Q: What does PBEsol ΔSCF on r2SCAN+rVV10 geometries give for a Xe atom (bonded to Pd of the surface) of reacted XeF2 (split into Xe (on Pd) and 2 × F (on Pd)) on bare (111)-oriented palladium surface (θ = 0.95 nm⁻²) (remark: its lab check passed, but had no case like this; other products may be lower)?
A: The Xe 3d5/2 binding energy (referenced to the Fermi level, calibrated to one measured line) is 669.47 eV.

Q: What does HSE06 ΔSCF on r2SCAN+rVV10 geometries give for a Xe atom (no bond to the surface) of reacted XeF2 (split into Xe (with no bond to the surface), F (on Ge and Si) and F (on Si)) on Cl:Si0.5Ge0.5(100)-(2×1) with both atoms of every dimer singly Cl-terminated (θ = 0.82 nm⁻²) (remark: its lab check passed, but had no case like this; one random arrangement of the alloy; other products may be lower)?
A: The EB(Xe 3d5/2) (adsorbate-free surface E_vac = 0, calibrated to one experimental line) is 675.37 eV.